DFT results

[r²SCAN-D4//ωB97X-D3(BJ)] an intermediate of the gas-phase insertion NbF5 + GeH2 → Nb(GeH2F)F4, singlet, with both the old and the new bonds (remark: not checked against measurements): enthalpy at 298 K relative to the separated reactants = -98.9 kJ/mol
[ωB97M-V//ωB97X-D3(BJ)] the reactant complex of the gas-phase ligand exchange MoF5 + AlH(CH3)2 → MoHF4 + Al(CH3)2F, doublet (remark: not checked against measurements): enthalpy at 298 K relative to the separated reactants = -134.3 kJ/mol
[r²SCAN-D4//ωB97X-D3(BJ)] reaction intermediate for the protolytic cleavage IrClF₅ + HCl → IrCl₂F₄ + HF (gas phase), S = 3/2, reacting bonds limited to Ir-F (old) and H-F (new) (remark: not checked against measurements; strong spin-orbit coupling is left out): enthalpy at 298 K relative to the separated reactants = 61.3 kJ/mol
[PBE0-D3(BJ)//ωB97X-D3(BJ)] intermediate species in the vapor-phase ligand exchange of IrH₃F₃ with SiH₄ producing IrH₄F₂ and SiH₃F, S = 3/2, reacting bonds limited to Ir-F (old) and Si-F (new) (remark: not checked against measurements; a species has a lower, rearranged form; strong spin-orbit coupling is left out; a species is a high-lying quartet, not what would really form): enthalpy at 298 K relative to the separated reactants = -56.3 kJ/mol
[PW6B95-D3(BJ)//ωB97X-D3(BJ)] post-reactive complex in the gas-phase reaction of Si(OCH₃)₂(OH)₂ with H₂O to give Si(OCH₃)(OH)₃ and CH₃OH, spin singlet (remark: not checked against measurements): enthalpy at 298 K relative to the separated reactants = -28.5 kJ/mol
[PBE0-D3(BJ)//ωB97X-D3(BJ)] reactant complex of the gas-phase abstraction Cu(dmap)2 + CH3 → Cu(CH3N(CH3)CHCH(CH3)O)(dmap) + CH4, singlet; dmap: 1-dimethylamino-2-propoxide (remark: not checked against measurements): enthalpy at 298 K relative to the separated reactants = -28.1 kJ/mol
[r²SCAN-D4//ωB97X-D3(BJ)] NiClI···SiH₂ClI product complex formed by gas-phase ligand exchange between NiCl₂ and SiH₂I₂, 2S+1 = 3 (remark: not checked against measurements): enthalpy at 298 K relative to the separated reactants = -81.5 kJ/mol
[PBE0-D3(BJ)//ωB97X-D3(BJ)] InClF₂···SnCl₃F product complex formed by gas-phase ligand exchange between InF₃ and SnCl₄, spin singlet (remark: not checked against measurements): enthalpy at 298 K relative to the separated reactants = -135.2 kJ/mol